* ruthenium cobalt silicide (RuCo$_{4}$Si$_{5}$) (P4/mmm): DFT (PBEsol) lowest optical phonon at the zone centre (negative if imaginary) 78.90 cm⁻¹
* HfTaSi (I4/mmm): DFT (PBEsol) lowest optical phonon at the zone centre (negative if imaginary) 101.1 cm⁻¹
* Cs$_{2}$MoOBr$_{5}$ (I4mm): PET-OMat-S+D3(BJ) (machine-learned potential) lowest optical phonon at the zone centre (negative if imaginary) 19.30 cm⁻¹
* InGeTe$_{3}$ (R-3): MACE-MPA-0+D3(BJ) (machine-learned potential) lowest optical phonon at the zone centre (negative if imaginary) 34.30 cm⁻¹